{"formula": "tetragonal Ac5NaS8", "sg": "I-4", "xc": "r²SCAN+rVV10", "volume [Å³/atom]": 26.0}
{"formula": "Y8C3Se4S", "sg": "R-3m", "xc": "r²SCAN", "volume [Å³/atom]": 20.8}
{"formula": "trigonal Ac3Ni2O9Sc", "sg": "P-3m1", "xc": "r²SCAN+U", "Bader partial charge averaged over Ni sites [e]": 1.44, "Bader partial charge averaged over Sc sites [e]": 2.02, "Bader partial charge averaged over Ac sites [e]": 2.28, "Bader partial charge averaged over O sites [e]": -1.30}
{"formula": "tetragonal Ag2Ca5Ge", "sg": "I4/mcm", "xc": "r²SCAN", "calcium 3d density of states at the Fermi energy per eV per calcium atom": 0.33, "silver 4d density of states at the Fermi energy per eV per silver atom": 0.022, "germanium 4s density of states at the Fermi energy per eV per germanium atom": 0.013, "germanium 4p density of states at the Fermi energy per eV per germanium atom": 0.37}
{"formula": "orthorhombic GaPt3V12", "sg": "Pmmm", "xc": "r²SCAN", "shortest V–V distance [Å]": 2.34, "shortest V–Ga distance [Å]": 2.66, "shortest V–Pt distance [Å]": 2.66}
{"formula": "orthorhombic BiCd2O6P", "sg": "Cmc2_1", "xc": "r²SCAN", "Bi-site Vzz [×10²¹ V/m²]": -38.9, "bismuth electric field gradient (EFG) asymmetry parameter": 0.19, "magnitude of CQ(Bi) [MHz]": 397, "highest nuclear quadrupole resonance frequency of bismuth [MHz]": 65.9, "Cd-site Vzz [×10²¹ V/m²]": -8.20, "cadmium electric field gradient (EFG) asymmetry parameter": 0.93}
{"formula": "Na2CeCl6", "sg": "R-3", "xc": "HSE", "computed Eg (direct) [eV]": 3.30, "computed Eg^SOC [eV]": 3.22}
{"formula": "orthorhombic CuGe6Yb2", "sg": "Amm2", "xc": "r²SCAN", "Cu-site Vzz [×10²¹ V/m²]": -2.41, "copper electric field gradient (EFG) asymmetry parameter": 0.06, "magnitude of CQ(Cu) [MHz]": 12.8, "highest nuclear quadrupole resonance frequency of copper [MHz]": 6.40}
{"formula": "NdOsSi3", "sg": "I4mm", "xc": "r²SCAN", "unscreened Drude plasma energy [eV]": 4.25, "minimum unscreened plasma energy over polarizations [eV]": 3.84, "first (lowest) plasmon energy [eV]": 17.68, "solar absorptivity of the opaque material [%]": 44, "T_lum (film thickness 10 nm) [%]": 18, "hyperbolic spectral bandwidth Δ(ħω) [eV]": 0.00}
{"formula": "Ba2Pd4ZnIn3", "sg": "P-4m2", "xc": "r²SCAN", "number of 5p electrons per barium atom in filled states": 6.0, "Ba 5p-band center vs. EF (occupied states) [eV]": -13.67, "number of 4d electrons per palladium atom in filled states": 9.5, "Pd 4d-band center vs. EF (occupied states) [eV]": -2.91, "number of 3d electrons per zinc atom in filled states": 10, "Zn 3d-band center vs. EF (occupied states) [eV]": -7.22}
{"formula": "orthorhombic Fe4Ge4Hf3", "sg": "Immm", "xc": "r²SCAN", "E_f [eV per atom]": -0.41}
{"formula": "monoclinic CaO10S3", "sg": "P2_1/c", "xc": "HSE", "computed Eg (direct) [eV]": 7.28, "computed Eg^SOC [eV]": 7.28}
{"formula": "orthorhombic BaCl2O8", "sg": "Fddd", "xc": "r²SCAN shifted to the HSE06 gap", "long-wavelength index of refraction": 1.65, "electronic dielectric constant": 2.71, "real refractive index (589 nm)": 1.66, "birefringence Δn at long wavelengths": 0.026, "birefringence (λ = 589 nm)": 0.028, "Abbe's number": 74}
{"formula": "monoclinic Cs2K2O6RbRe", "sg": "C2/m", "xc": "r²SCAN", "computed Eg (direct) [eV]": 2.66, "computed Eg^SOC [eV]": 2.59}
{"formula": "monoclinic AsBa2Bi2In2", "sg": "C2/m", "xc": "r²SCAN+rVV10", "arsenic 4p density of states at the Fermi energy per eV per arsenic atom": 0.11}
{"formula": "tetragonal Ca2Ir3NiSn4", "sg": "P-4m2", "xc": "r²SCAN", "volume [Å³/atom]": 21.2}